r2SCAN+U run on monoclinic Ac3FeAl2O9 [C2/m] finished: theoretical VBM–CBM gap = 2.86 eV
DFT-r2SCAN run on orthorhombic TbNiGa4 (100) [Cmcm], treated as non-magnetic finished: γ_surf = 1.21 J/m^2
DFT-r2SCAN run on tetragonal TiRe2 (110) [I4/mmm] finished: electron work function = 4.64 eV
DFT-r2SCAN run on orthorhombic TaNb11Si11B (231) [Amm2] finished: γ_surf = 1.51 J/m^2
DFT-r2SCAN run on orthorhombic BaMgVN3 [Cmcm] finished: crystallographic density Dx = 5.11 g/cc, energy above the convex hull of competing phases = 176 meV per atom, cohesive energy of the solid = 4.85 eV atom⁻¹
DFT-r2SCAN run on orthorhombic Hf8N (012) [Pnnm] finished: γ_surf = 2.23 J/m^2
r2SCANh run on triclinic MgUHf22O24N16 [P1] finished: net spin moment = 0.00 μ_B/atom
DFT-r2SCAN run on Sr2Hf3Te2 [I4/mmm] finished: crystallographic density Dx = 7.72 g/cc, energy above the convex hull of competing phases = 246 meV per atom, cohesive energy of the solid = 4.81 eV atom⁻¹, total density of states (TDOS) at EF = 0.64 per eV per atom